Simulation summary

## monoclinic Sn2Ge3S2Te3 [Cm, no. 8], (0 1 0) slab, 8.3 Å thin film
GGA-PBEsol results
ionization potential: 4.67 eV

## CsCl-type CoGa, (1 1 0) slab, 10.2 Å thin film
GGA-PBE results
mean distance to the closest neighbouring atom: 2.465 Å
film thickness (nucleus to nucleus): 8.571 Å
shortest interatomic distance d_min: 2.413 Å

## MgTe, (11-20) film, about 9 Å thick
LAK results
ionization potential: 6.21 eV

## cubic TiMg intermetallic [Pm-3m, no. 221], (1 1 0) slab, 11.8 Å thin film
r²SCAN results
work function: 4.10 eV

## rhombohedral RuRh intermetallic [R-3m, no. 166], (11-20) slab, 6.7 Å thin film
GGA-PBE results
work function: 4.18 eV

## Ba4Si5Ge3 [C2]
GGA-PBEsol results
E_form: -0.44 eV atom⁻¹

## monoclinic Pd2Pt2GeSi3 [Pm, no. 6]
RPBE results
remark: doubtful: it includes the strain energy of another functional's geometry
ΔE_mix vs. Pm Pt4GeSi3 and Pm Pd4GeSi3: -7.563 meV per atom

## K2Ga3 [I4/mmm], neutral K vacancy (16-fold site), 30-atom cell
r²SCAN results
average outward displacement of the defect's nearest neighbors: -0.096 Å
maximum change in position of a host atom: 0.539 Å

## vanadium disilicide, slab model of the (0001) surface, ~11 Å thick, outermost V replaced by Ti
GGA-PBEsol results
remark: doubtful
density of states within about 0.2 eV of the Fermi energy: 0.749 states/eV per atom

## monoclinic In4Ga2ScAlN8 [C2, no. 5]
GGA-PBE results
remark: doubtful
directional harmonic mean hole mass ⟨1/mh*⟩⁻¹: 0.460 m_e

## α-silver(II) fluoride, 2D sheet, 2-layer stack
PBE+D3(BJ) results
work function: 6.93 eV

## LaIr3Ge2 [P6/mmm]
r2SCAN+SOC results
density of states within about 0.4 eV of the Fermi energy: 0.324 states/eV per atom

## Ta4As3P [C2]
GGA-PBE results
E_form: -0.62 eV atom⁻¹

## trigonal gallium arsenide [P-3m1, no. 164], tin substituting for gallium (Sn_Ga), 1 in every 18 substituted
PET-MAD-S 1.6 (machine-learned potential) results
substitutional energy: 0.21 eV

## CdZnTe2 [R3m], neutral Te vacancy (next to 3 Cd and 1 Zn), 28-atom cell
HSE06@PBE results
theoretical maximum gap around the Fermi energy: 1.842 eV
theoretical highest occupied to lowest unoccupied eigenvalue gap: 1.842 eV

## rhombohedral In2Ga2PAs3 [R3m, no. 160]
PBE0 results
theoretical maximum gap around the Fermi energy: 1.439 eV
theoretical highest occupied to lowest unoccupied eigenvalue gap: 1.439 eV

## orthorhombic WMo intermetallic [Cmmm, no. 65], (1 0 0) slab, 4.7 Å thin film
GGA-PBE results
density of states within about 0.2 eV of the Fermi energy: 1.971 states/eV per atom

## GeSn2SiO8 [Imm2]
PBE0@PBE results
theoretical band-gap energy: 3.88 eV

## palladium niobium sulfide PdNb2S6, 2D sheet
GGA-PBEsol results
E_form: -0.93 eV atom⁻¹

## Cu2ZrP2 [P-3m1], (0001) surface, 18.2 Å film
WC results
remark: doubtful: it includes the strain energy of another functional's geometry
specific surface energy: 0.79 J m⁻²

## BiSbSeS2, 2D sheet
LDA results
remark: doubtful: it includes the strain energy of another functional's geometry
E_form: -0.31 eV atom⁻¹

## trigonal diplatinum silicide [P31m, no. 157], germanium substituting for silicon (Ge_Si) (9-fold site), 1 in every 9 substituted
GGA-PBE results
remark: doubtful: it includes the strain energy of another functional's geometry
substitutional energy: 1.16 eV

## wurtzite aluminum phosphide, tellurium substituting for phosphorus (Te_P), x_Te = 12.5%
PBE+D3(BJ) results
theoretical maximum gap around the Fermi energy: 1.496 eV
theoretical highest occupied to lowest unoccupied eigenvalue gap: 0.000 eV
experiment: undoped AlP (F-43m): band gap 2.45 eV (300 K, indirect)

## monoclinic Sc2Sb2S3Te3 [Cm, no. 8], 2D sheet, 1-layer
PBE+D3(BJ) results
theoretical band-gap energy: 1.13 eV